Calculated properties

A Ga atom (bonded to 4 O; 3.23 Å from the defect) at an O vacancy holding one H (charge +1; as H on metal; the missing O was bonded to 2 In and 2 Ga; nearest metals Ga at 1.9 Å, In at 2.1 Å, In at 2.3 Å, Ga at 2.5 Å and Ga at 3.7 Å) in indium gallium oxide (amorphous, 1 In per 2 Ga) was studied in HSE06 on r2SCAN geometries (remark: such values missed their lab check; a learned potential made the glass; the structure isn't a minimum in HSE06), where its ⁷¹Ga quadrupole coupling C_Q (eQV_zz/h) equals 13.5 MHz.
Within HSE06 on r2SCAN+rVV10 geometries, (Be, Hf) co-doped layered hexagonal GaN with 8.33% Be and 8.33% Hf on the cation sites, layers held flat (fully relaxed Ga40Be4Hf4N48 supercell, one special quasi-random structure) (remark: this method missed its lab check) is found to have a calculated band gap (counting any defect levels) of 2.7 eV.